Computed values

1. RbTl2WCl8 (P2/m): HSE06 computed energy band gap 1.29 eV
2. Sc6Mg2CN (Fm-3m, no. 225): r2SCAN CIE 1976 lightness 74, a* value -1, b* value 2, C* value in CIELAB color space 2
3. YZnAl3 (I4mm): r2SCAN small-sphere absorption in water over the 400–700 nm range 10 μm²/μm³, small-sphere absorption in water over the 700–1350 nm range 4.3 μm²/μm³
4. Heusler Pd2MnGe (Fm-3m, no. 225): r2SCAN mean net atomic charge of Pd from Bader analysis -0.55 e, mean net atomic charge of Mn from Bader analysis 0.93 e, mean net atomic charge of Ge from Bader analysis 0.16 e
5. C11H7BF9N3 (P21, no. 4): r2SCAN+rVV10 me* at 11° from [101] 20 m_e, me* along b 21 m_e, me* at 5° from [10−1] 35 m_e
6. K2CrHf2S6 (C2/m, no. 12): r2SCAN magnetic moment 0.00 μ_B/atom
7. Am6TeO12 (R-3, no. 148): r2SCAN energy above the ground-state hull 35 meV/atom, E_coh per atom 5.53 eV/atom, density 10.45 g/cm³, E_form (SOC) -2.937 eV/atom
8. Ca5MnBr12 (C2/m): r2SCAN+U+rVV10 in-plane conduction-band effective mass 1.8 m_e, electron effective mass mn* (density of states) 4.2 m_e, Nc at 300 K 2.2e+20 cm⁻³, energy of the next same-spin conduction band above the lowest conduction band 0.00 eV, E_CBM(opposite spin) − E_CBM 0.20 eV, effective mass (holes) 32 m_e
9. C13H18BF4NO2 (P21, no. 4): r2SCAN+rVV10 Vzz at the B nucleus -0.28 ×10²¹ V/m², ηQ(B) 0.41, magnitude of e²qQ/h at the B site 0.279 MHz, highest ν_NQR(B) 0.143 MHz, Vzz at the N nucleus 1.47 ×10²¹ V/m², ηQ(N) 0.60
10. LaW4O12 (Im-3m, no. 229): r2SCAN+U R at λ = 450 nm 3 %, R at λ = 550 nm 18 %, R at λ = 633 nm 80 %, R at λ = 650 nm 83 %
11. Ni3Ga (I4/mmm): r2SCAN unscreened free-carrier plasma energy ħω_p 5.15 eV, lowest principal unscreened plasma frequency 4.57 eV, energy of the lowest-lying plasmon 17.19 eV, quasi-static Q_LSPR (−ε1/ε2) at 633 nm 0.61, solar energy absorption of an opaque layer 34 %, luminous transmittance T_lum for a 10 nm thin film 25 %
12. Cs3MnCl5 (I4/mcm, no. 140): r2SCAN+U+rVV10 Cs 5p electron count per atom (filled states) 6.0, occupied Cs 5p band center relative to the valence band maximum -6.33 eV, Mn 3d electron count per atom (filled states) 5.2, occupied Mn 3d band center relative to the valence band maximum -2.33 eV, Cl 3p electron count per atom (filled states) 5.7, occupied Cl 3p band center relative to the valence band maximum -1.40 eV